Calculated properties

Crystal; Symmetry; System; Theory; d(Cd–Te) of the most stretched bond at tensile strain ε = 12.5% [Å]; d(Cd–Te) of the most stretched bond at tensile strain ε = 15% [Å]; d(Cd–Te) of the most stretched bond at tensile strain ε = 17.5% [Å]; d(Cd–Te) of the most stretched bond at tensile strain ε = 20% [Å]; d(Cd–Te) of the most stretched bond at tensile strain ε = 22.5% [Å]; d(Cd–Te) of the most stretched bond at tensile strain ε = 23.8% [Å]
cadmium(II) telluride (CdTe); F-43m; tensile loading in the [110] direction, uniaxial stress state; r2SCAN; 2.934; 2.959; 2.985; 3.011; 3.035; 3.047